{"compound": "ordered AlAs0.5P0.5", "space_group": "P3m1", "system": "1 + 1 superlattice", "method": "PW91", "hole mass (harmonic mean over directions) [m_e]": 0.335}
{"compound": "ordered ZnSe0.25S0.25Te0.5", "space_group": "P3m1", "system": "1 + 1 superlattice", "method": "PBE+D3(BJ)", "hole mass (harmonic mean over directions) [m_e]": 0.229}
{"compound": "HgMgSe2", "space_group": "P63mc", "method": "RPBE", "hole mass (harmonic mean over directions) [m_e]": 0.153}
{"compound": "InAlGaN3", "space_group": "Pmm2", "system": "2 + 2 superlattice", "method": "DFT (PBE)", "hole mass (harmonic mean over directions) [m_e]": 0.379}
{"compound": "ordered ZnSe0.5Te0.5", "space_group": "P3m1", "method": "r2SCAN meta-GGA", "hole mass (harmonic mean over directions) [m_e]": 0.280}
{"compound": "ordered Cs0.5Rb0.5Br", "space_group": "P4/mmm", "system": "3 + 3 superlattice", "method": "DFT (PBE)", "remark": "doubtful: the result may have an error that comes from the set-up or the analysis", "hole mass (harmonic mean over directions) [m_e]": 2.156}
{"compound": "MgZnSi2S6", "space_group": "P1", "system": "1 + 1 superlattice", "method": "DFT (PBE)", "hole mass (harmonic mean over directions) [m_e]": 1.587}
{"compound": "ordered Sn0.5Ge0.5S0.25Se0.5Te0.25", "space_group": "Pm", "system": "2 + 2 superlattice", "method": "GLLB-SC", "hole mass (harmonic mean over directions) [m_e]": 0.383}
{"compound": "FeSeS", "space_group": "P2_12_12", "system": "2 + 2 superlattice", "method": "DFT (PBEsol)", "remark": "doubtful", "hole mass (harmonic mean over directions) [m_e]": 2.047}
{"compound": "KTlPb2I6", "space_group": "Amm2", "system": "1 + 1 superlattice", "method": "DFT (PBEsol)", "remark": "doubtful", "hole mass (harmonic mean over directions) [m_e]": 0.600}
{"compound": "ordered Sn0.25Ge0.75S0.5Te0.25Se0.25", "space_group": "Pm", "system": "2 + 2 superlattice", "method": "rev-vdW-DF2", "hole mass (harmonic mean over directions) [m_e]": 0.713}
{"compound": "CsSnClIBr", "space_group": "P4/mmm", "system": "1 + 1 superlattice", "method": "MS2", "remark": "doubtful: the gap is so narrow that the bands may be inverted", "hole mass (harmonic mean over directions) [m_e]": 0.034}